Calculated properties

We ran ωB97X-D3(BJ) on the gas-phase addition pathway from WOCl<sub>4</sub> + CH<sub>3</sub>OH to W(CH<sub>3</sub>O)(OH)Cl<sub>4</sub> and found that its Hirshfeld charge at the W center of the product is 0.68 e. We ran ωB97X-D3(BJ) on the gas-phase addition pathway from WOF<sub>4</sub> + BH<sub>3</sub> to WH(BH<sub>2</sub>O)F<sub>4</sub> and found that its Hirshfeld charge at the W center of the product is 0.89 e and its Hirshfeld charge at the B center of the product is 0.27 e. When the gas-phase reaction WCl5 + cyclo[OSiH2OSiH2] → W(OSiH2OSiH2Cl)Cl4 (second reactant: a molecular model of a siloxane ring of two Si; surface modeled: silica) is calculated with ωB97X-D3(BJ), the Hirshfeld charge at the W center of the product is 0.61 e and the net atomic charge on the product's reaction-site Si from Hirshfeld population analysis is 0.41 e. When the gas-phase addition pathway from WO<sub>2</sub>Cl<sub>2</sub> + CH<sub>3</sub>OH to WO(CH<sub>3</sub>O)(OH)Cl<sub>2</sub> is calculated with ωB97X-D3(BJ), the Hirshfeld charge at the W center of the product is 0.78 e.